DFT results

Compound, Space group, Theory, Remark, Magnetic moment [μB/atom]
Cl1 Cs1 F4, "I4/mcm, No. 140", HSE06, -, 0.00
Ba2 Be3 Cl1 N3, "P321, No. 150", r2SCAN+rVV10, -, 0.00
Pd5AlI2, I4/mmm, rev-vdW-DF2, -, 0.00
H1 Nb1, "Cccm, No. 66", r2SCAN, -, 0.00
Au4 Cs1 Th1, "R-3m, No. 166", r2SCAN, -, 0.00
B2 Ba1 F8, "I4/m, No. 87", r2SCAN+rVV10, -, 0.00
Ca2 Mg1 P2, "Cmc21, No. 36", r2SCAN+rVV10, -, 0.00
Bi1 I1 S1, "C2/m, No. 12", rev-vdW-DF2, -, 0.00
Y3Os2Ge3, Cmcm, PBE, -, 0.00
Y2Re2I, P63/mmc, r2SCAN+rVV10, -, 0.00
La3(B3O6)(BH4)2(BO3)(OH), Pm, HSE06, -, 0.00
LiInSe2, R-3m, r2SCAN+rVV10, -, 0.00
Ca1 Cu2 N2 Na1, "P-4m2, No. 115", r2SCAN, the magnetic order is undecided, 0.17
B1 Ba2 F2 Li1 O3, "Pmc21, No. 26", r2SCAN, -, 0.00
Ca1 Cu2 Ni1 Zn2, "Amm2, No. 38", r2SCAN, -, 0.00
LaP3O9, C2/m, r2SCAN, -, 0.00